Calculations on the reaction Mo((CH3)3CN)2(N(CH3)2)2* → Mo((CH3)3CN)2(N(CH3)2)* + N(CH3)2* on Mo/Si-terminated tetragonal MoSi2(110) with RPBE//rev-vdW-DF2 (remark: only an estimate, as no saddle converged; the reactant is unbound in this method, so this means little) yield an activation energy (E<sub>a</sub>) relative to the adsorbed reactant state of 0.29 eV.
Calculations on the ligand transfer F* + AlCl(CH3)2 → Cl* + AlF(CH3)2, which hands Cl to a top Mg atom (originally bonded to 5 F) on (110) MgF<sub>2</sub> (cell area 1.58 nm²) with rev-vdW-DF2//r2SCAN+rVV10 (remark: r2SCAN+rVV10 missed its lab check on barriers; no saddle was found; the ligand ends on another atom) yield an activation barrier relative to the adsorbed state of 1.86 eV.
With r2SCAN+rVV10 on rev-vdW-DF2 geometries, we obtain for an ordered monolayer of the thiol C11H24OS (R-SH → RS* + ½ H2, R = 11-hydroxyundecyl) on pristine (110) facet of Ta (5.21 molecules/nm², 2 per cell) (remark: not checked against measurements) an average reaction energy per adsorbate (uncoated surface and gas as reference, negative = favourable) of -3.91 eV and a WF of the uncoated surface of 5.02 eV.
Calculations on H_i defect in amorphous In-W oxide, cation ratio In:W = 14:1 (Fermi level at the conduction band edge, relative to ½H<sub>2</sub>) with hybrid DFT (HSE06) (remark: a learned potential made the glass; the activation energy is too high, to judge by measurements on In-Ga-Zn oxides) yield a standard deviation over samples of the minimum E<sub>form</sub> plus long-range migration barrier, charge state +1 of 0.10 eV.
Calculations on an oxygen interstitial next to silicon-site magnesium in 4H-carborundum (#186) (4H polytype, charge +1, spin 1/2, on the quasi-cubic site of Si, about C1 symmetry, nucleus: Mg with 1 O at 1.99 Å and 4 C at 2.02 to 2.46 Å, part of the defect, 2.1 Å from the atom with the most spin) with PBEsol on HSE06 geometries (remark: the isotropic part lacks core polarization) yield an isotropic part of the ²⁵Mg hyperfine tensor of 2.90 MHz and a b(²⁵Mg) = (A∥ − a)/2 of -3.19 MHz.
With rev-vdW-DF2 on r2SCAN+rVV10 geometries, we obtain for one S atom on free-standing graphene with a single C vacancy whose 3 rim atoms are replaced by N (at the transition state for permeation) (remark: bonds of the sheet break open) a total magnetization of 0.82 μ_B.
With r2SCAN ΔSCF on r2SCAN+rVV10 geometries, we obtain for a Xe atom (no bond to the surface) of reacted XeF2 (split into Xe (with no bond to the surface) and 2 × F (on Hf)) on hydroxylated monoclinic HfO2(001), with 7.6 bridging OH per nm² (coverage 0.95 per nm²) (remark: not checked against measurements; other products may be lower) a shift in Xe 3d5/2 core ionisation energy relative to xenon attached to 2 F in XeF<sub>2</sub> gas of -4.29 eV, a ΔBE_initial(Xe 3d5/2) vs. Xe bonded to 2 F in XeF<sub>2</sub>(g) of -3.38 eV and a screening contribution to the Xe 3d5/2 binding energy shift with respect to Xe bound to 2 F atoms in gaseous XeF<sub>2</sub> of -0.91 eV.
Calculations on WH(O)F<sub>3</sub> + H<sub>2</sub> → WH<sub>2</sub>(O)F<sub>2</sub> + HF (gas-phase protonolysis) with CCSD(T)//ωB97X-D3(BJ) (remark: the same calculation in ωB97M-V missed its lab check on transition metals' reaction enthalpies) yield a 298 K reaction enthalpy of 99.2 kJ/mol.